First-principles data

With rev-vdW-DF2, we obtain for an adlayer of atomic I on Ni/Si-terminated NiSi(010) (axes b < a < c) (1.16 nm² cell) a work function (0.9 per nm²) of 4.88 eV, a mean Bader charge per adsorbate (0.9 per nm²) of -0.31 e, a work function (1.7 per nm²) of 4.90 eV, a mean Bader charge per adsorbate (1.7 per nm²) of -0.29 e, a work function (2.6 per nm²) of 4.79 eV and a mean Bader charge per adsorbate (2.6 per nm²) of -0.30 e.